| Formula | Space group | experiment | Method | Result |
|---|---|---|---|---|
| Ta3Ge2Sn | #156 | - | r²SCAN | ΔEf 0.45 eV per atom |
| Na2SiS3 | #36 | - | r²SCAN | ΔEf -1.18 eV per atom |
| BiOF | #166 | BiOF (P4/nmm): band gap 3.4 eV | HSE06 | computed Eg^dir 4.516 eV |
| Nb4Mn | #87 | - | RPA@r2SCAN | ΔEf -0.01 eV per atom |